Computed values

Formula & Space group & Case & Method & Remark & Energy of substitution [eV] \\
\hline
WPt6Cu & P4/mmm & Au substituting for Cu, 1 in 4 & PET-OMat-S (machine-learned potential) & - & 0.49 \\
Hf$_{5}$Zr$_{2}$C$_{3}$N$_{4}$ & Cm & O atom occupying a N lattice site (site 3 of 4), 1 of 12 replaced & TM & doubtful: it includes the strain energy of another functional's geometry & -1.61 \\
Nb$_{2}$Mo$_{2}$C$_{3}$ & C2/m & Ti atom occupying a Nb lattice site, 1 of 8 replaced & PBEsol & - & -0.84 \\
Zr$_{4}$AuAs & P4/mcc & Sc atom occupying a Zr lattice site, 1 of 16 replaced & HSE06 & - & 0.07 \\
NbWIr$_{3}$Co$_{3}$ & Amm2 & Ru atom occupying an Ir lattice site (site 1 of 2), 1 of 12 replaced & MACE-MPA-0 (machine-learned potential) & - & 0.39 \\
D022 TaPd3 & I4/mmm & Rh substituting for Ta, 1 in 9 & PBEsol & - & 1.99 \\
Ag$_{2}$HfCl$_{6}$ & - & Pb atom occupying an Ag lattice site in a sheet, 1 of 8 replaced & BEEF-vdW & doubtful: it includes the strain energy of another functional's geometry & 0.32 \\
ZrTiTe3 & P-1 & Br substituting for Te (4-fold site), 1 in 18 & PET-OMat-S (machine-learned potential) & - & -0.11 \\
GeSi$_{2}$C$_{3}$ & Cm & Sb atom occupying a Si lattice site (3-fold site), 1 of 12 replaced & r2SCAN & - & 3.59 \\
D022 NbAl$_{3}$ & - & As atom occupying an Al lattice site (site 1 of 2), 1 of 27 replaced & PBEsol & - & 1.08 \\
MnFe$_{3}$Al$_{4}$ & P4/mmm & Co atom occupying a Fe lattice site (site 2 of 2), 1 of 12 replaced & BEEF-vdW & doubtful: it includes the strain energy of another functional's geometry & -0.64 \\
MgHf2In3 & Cmmm & Al substituting for Mg, 1 in 6 & HSE06 & - & 0.12 \\
TaMoS4 & R3m & Sb substituting for Ta, 1 in 4 & r2SCAN & doubtful: it includes the strain energy of another functional's geometry & 5.18 \\
Sr$_{5}$Mg & R32 & La atom occupying a Sr lattice site (next to 3 Mg and 9 Sr), 1 of 20 replaced & PBEsol & - & 0.51 \\
Tl$_{3}$Cu$_{3}$Ta$_{2}$S$_{8}$ & P1 & Se atom occupying a S lattice site (site 1 of 4), 1 of 16 replaced & HSE06 & - & 0.20 \\
Au2Cu2Sn & P4/mbm & Pb substituting for Sn, 1 in 6 & HSE06 & - & 0.25 \\